DFT results

ferroelectric Pca2_1 Hf0.5Zr0.5O2(001) film sandwiched between W(110) electrodes under short-circuit conditions, 8 cation planes thick, ordered alloy, bcc W strained to fit the film, abrupt single-domain model, polarization counted from cubic fluorite, with 1/2 F added for each outermost cation at its top interface, at the bottom electrode by r2SCAN+rVV10 (remark: this method missed its lab check; includes any change in the interface's bonding) => ferroelectric modulation of the electron barrier height (polarisation away from minus towards the electrode) -0.19 eV, change in electron barrier height on polarisation reversal (away from the electrode minus towards it, rescaled to a thick film) -0.17 eV, eff. screening length -0.014 Å
bare Ir(111), surface Ir atom (bonded to 9 Ir, and to S of the adsorbate; 0.1 Å above the adsorbate-free surface's top heavy atom) beside intact adsorbed EtSH, coverage 0.98 per nm² by r2SCAN on r2SCAN+rVV10 geometries => Q_Bader of Ir (ground state) -0.01 e, net Bader charge of the core-ionized iridium atom, core-hole charge included -0.16 e
TiO2 with an amorphous structure, reaction Ti-O + H2 → Ti-H + H-O of one molecule with one Ti-O bond, attack at the Ti of one TiO6 unit, 1.92 Å bond taken as typical, leaving O shared by 3 Ti at 102° and 160° to this bond by r2SCAN on r2SCAN+rVV10 geometries (remark: the same calculation in r2SCAN+rVV10 missed its lab check on reaction energies; a learned potential made the glass; other bonds change too; the search is unsure in glasses with a metal; reducing the cations instead may be far more favourable; the attacked bond doesn't fully break) => reaction energy ΔE referenced to the isolated molecule and the bare glass, negative if favorable 1.76 eV
Si(100)-(2×1), with one H on each dimer atom, etch step (*Si)2SiCl2 + Cl2(g) → (*Si)SiCl3 + *SiCl (Cl2 breaking the Si-Si back bond; once the site has reacted with 1 HCl), 1.18 nm² cell by ωB97M-V//r2SCAN+rVV10 (remark: not checked against measurements) => initial-state adsorption energy E_ads (negative values indicate binding) -0.18 eV, ΔE_rxn (separated reactants → product) -2.30 eV, ΔE (separated reactants → product, best site) -2.68 eV
Rh(100) with one top-layer Rh atom replaced by Mo by r2SCAN+rVV10 on rescaled rev-vdW-DF2 geometries (remark: the same calculation in rev-vdW-DF2 missed its lab check on pure metals) => formation energy of substitutional Mo on the Rh site (referenced to the elemental solids) -0.26 eV, energy change on moving the impurity to this site from an equivalent site 3.7 Å below the surface 0.54 eV
hydroxylated MgO(111), with 13.1 bridging OH per nm², band of the antisymmetric Mo-O stretch of O bonded to Mo (one mode per cell) at the reacting site after the step O-H* + MoO2Cl2 → O-MoO2Cl* + HCl, 0.9 nm² surface cell by rev-vdW-DF2 (remark: such values missed their lab check in r2SCAN+rVV10; the product may have lower forms) => vibrational frequency in the harmonic approximation 921 cm-1
alumina (Al2O3), primary Al recoil, corundum phase, 190 atoms, 0 K, recoil atom 6-fold coordinated by O, initial velocity at ≈3° to one of its bonds (toward the partner atom), 3° to the vector toward a coordinating atom and 115° to the c direction, along a line passing 0.1 Å from the O atom 1.9 Å in front by r2SCAN molecular dynamics => peak kinetic energy of the most energetic secondary recoil for a primary recoil of 11.9 eV 5.9 eV, peak kinetic energy of the most energetic secondary recoil for a primary recoil of 17.2 eV 9.4 eV, peak kinetic energy of the most energetic secondary recoil for a primary recoil of 20.6 eV 11.8 eV, peak kinetic energy of the most energetic secondary recoil for a primary recoil of 24.8 eV 14.8 eV, peak kinetic energy of the most energetic secondary recoil for a primary recoil of 29.7 eV 18.4 eV, peak kinetic energy of the most energetic secondary recoil for a primary recoil of 35.7 eV 23.0 eV
gaseous RhO(OH)⁻, quartet, anion of: hydroxooxorhodium by B2GP-PLYP-D3(BJ)//ωB97X-D3(BJ) (remark: the doublet is spin-contaminated, so the true gap may differ much) => change in electronic energy from quartet to doublet 0.29 eV
a-SiO2 with an OH site density of 4.1 sites/nm², (cyclopentadienyl)tris(dimethylamido)hafnium adsorbed on a full inhibitor layer of methanesulfonic acid (bound by MeSO3H + OH* → CH3SO3* + H2O; 3.4 per nm²), surface cell area 1.45 nm² by transition-state theory on ωB97M-V//r2SCAN+rVV10 (remark: not checked against measurements; one patch of a glass that a learned potential made; the slab has a lower form; with estimated vibrations) => log10 k_des (k_des in s⁻¹) for desorption of the intact molecule at 150 °C 10.4, log10 k_des (k_des in s⁻¹) for desorption of the intact molecule at 250 °C 12.0
monoclinic HfO2, space group P21/c, doped with cobalt (6.25% of cation sites) and containing 3.12% compensating oxygen vacancies, stress-free, Hf30Co2O62 SQS supercell, one configuration by PBEsol (remark: not checked against measurements) => energy relative to the polar orthorhombic Pca2_1 phase -65.3 meV per formula unit
CHNH2 adsorbate on the Si/Ti-terminated Ti5Si3(0001) facet by RPBE//rev-vdW-DF2 (remark: the same calculation in rev-vdW-DF2 missed its lab check; the program warned about an electronic state) => formation energy (gas-phase references: CH4, NH3, H2) 0.75 eV
beta-Si3N4 [P63/m], B on Si's site, charge 0, spin 1/2, about Cs symmetry, nucleus: Si with 4 N at 1.73 to 1.75 Å, 4.13 Å from the atom with the most spin, mean of 2 alike by PBEsol on HSE06 geometries => integrated spin magnetization in the atom's Voronoi volume 0.000 electrons
W (110), bare, reaction [CH2O]* + Hf(NMe2)4 → NMe2* + [CH2O]Hf(NMe2)3* (Hf(NMe2)4 = tetrakis(dimethylamido)hafnium) at a full inhibitor layer of trimethoxy(propyl)silane (bound by Si(nPr)(OMe)3 → SiC5H13O2* + CH2O* + ½ H2; 2.0 per nm²), surface cell area 1.48 nm² by r2SCAN+rVV10 (remark: not checked against measurements; an unconfirmed saddle) => transition-state energy relative to the separated reactants 1.34 eV, ΔE‡ (from the adsorbed state) 2.23 eV
rhombohedral indium gallium zinc oxide (ZnInGaO4) [R3m], Sc_Zn center, ordered structure, +1 charge state, defect concentration 1×10²⁰ cm⁻³, electron-phonon scattering neglected by PBEsol (partly with r2SCAN force constants) + T-matrix and Boltzmann transport (remark: the same calculation in r2SCAN missed its lab check on dopants that give free carriers; the real, disordered material conducts heat much less well) => average defect scattering rate of 0.5 THz phonons from mass contrast alone 0.00054 ns⁻¹, average defect scattering rate of 1 THz phonons from mass contrast alone 0.0091 ns⁻¹, average defect scattering rate of 1.5 THz phonons from mass contrast alone 0.049 ns⁻¹, average defect scattering rate of 2 THz phonons from mass contrast alone 0.21 ns⁻¹, average defect scattering rate of 3 THz phonons from mass contrast alone 3.2 ns⁻¹, average defect scattering rate of 4 THz phonons from mass contrast alone 9.0 ns⁻¹
gaseous TiCl3(acac)⁺, doublet, cation of: (acetylacetonato)trichlorotitanium by ωB97X-D3(BJ) => q_Hirshfeld(Ti) 0.48 e, charge on each chlorine atom by Hirshfeld partitioning -0.06 e, Hirshfeld charge of the acetylacetonate ligand 0.70 e, Hirshfeld spin on Ti 0.01, Hirshfeld ρs per Cl atom 0.01, Hirshfeld spin population on the acetylacetonato ligand 0.97
2×1 reconstruction of the Si0.5Ge0.5 (100) surface terminated with one hydrogen per dimerized atom, reaction Si-H* + BuSH → Si-SBu* + H2 (BuSH = butanethiol), 1.22 nm² surface unit cell, gas-phase pressure of 10 Pa by transition-state theory on r2SCAN+rVV10 (remark: not checked against measurements; one random arrangement of the alloy) => log10 of the prefactor of desorption of the gaseous product in s⁻¹ at 250 °C 12.0, log10 k_des (k_des in s⁻¹) for the gaseous product at 250 °C 12.4
cubic diamond (carbon), Hf_i migration, path: the lowest for long-range travel, charge 0 by r²SCAN (remark: a rival form or path lies close; this method missed its lab check) => migration volume (positive if pressure raises the barrier) 1.5 Å³, strain derivative of the migration barrier for biaxial strain in the (001) plane (tensile positive), minimum over orientations -103 meV/%, biaxial strain sensitivity of the activation energy for migration, (001) plane, tension positive, signed maximum over orientations -17 meV/%, (∂Em/∂ε)_min over orientations, uniaxial stress along [110], tension positive -473 meV/%, highest change in migration barrier per unit tensile strain over all orientations, uniaxial stress along [110] 456 meV/%
reaction H2* → 2 H* on Al/Ni-terminated NiAl(110) precovered with 8.5 Cl per nm², supercell area of 0.94 nm² by r2SCAN+rVV10//rev-vdW-DF2 (remark: not checked against measurements) => ΔE_rxn (species adsorbed separately) 0.43 eV
reaction Ti(CH3)Cl3(g) + 7/4 Si2H6(g) → TiSi2(s) + 3/2 SiCl2(g) + 19/4 H2(g) + CH4(g) by CCSD(T) with measured sublimation enthalpies and rev-vdW-DF2's formation energy of the solid => 298 K reaction enthalpy 0.01 eV
a 5-layer stack of MoS2 in AbA CaC AbA CaC AbA stacking, sites lettered from the bottom, anions in capitals by rev-vdW-DF2 (remark: not checked against measurements) => average electrostatic potential at the atoms of layer 2 relative to those of layer 1 (layers numbered from the bottom) 70.1 mV, average electrostatic potential at the atoms of layer 3 relative to those of layer 2 (layers numbered from the bottom) -60.1 mV, average electrostatic potential at the atoms of layer 4 relative to those of layer 3 (layers numbered from the bottom) 60.1 mV, average electrostatic potential at the atoms of layer 5 relative to those of layer 4 (layers numbered from the bottom) -70.1 mV
dissociation of adsorbed Rh(CH2CHCH2) into adsorbed Rh(CH2CCH2) and an adsorbed H atom on Si-terminated MnP-type RhSi(011) (axes b < a < c) by rev-vdW-DF2 (remark: the barrier may be too low, as DFT didn't follow the whole path) => r(C···H) of the scissile bond in the transition structure 1.62 Å, abs(ν_imag) at the TS, rigid slab 678 cm-1, net Bader charge on the adsorbate in the activated complex -0.41 e, ΔZPE‡ (forward) -0.18 eV
fluorinated (-111) facet of m-HfO2 carrying 18.3 F per square nanometre, reaction Hf* + 4 F* + 3 Si(CH3)3(OCH3)(g) → Hf vacancy + HfF(OCH3)3(g) + 3 SiF(CH3)3(g) at a top Hf atom (originally bonded to already come out onto the surface, 6.3 Å from its site, and has 6 F), rebuilt surface geometry, in-plane cell area 1.31 nm² by HSE06-D3(BJ)//r2SCAN+rVV10 (remark: r2SCAN+rVV10 missed its lab check on which materials etch; the surface has many rebuilt forms, and lower ones may exist; the surface is metastable, as it has a lower form) => overall reaction energy per removed atom 2.30 eV
CuAu-I GaAlAs2, Au_Ga center, chemically ordered alloy by r2SCAN with HSE06 band edges => highest stable defect charge state 0.00 e, lowest stable charge state q -2 e
cubic rhodium triphosphide (RhP3) [Im-3], r2SCAN-relaxed structure by HSE06 (remark: its Fermi surface is small, so slight doping could change this greatly) => average carrier speed at the Fermi level 4.01 ×10⁵ m/s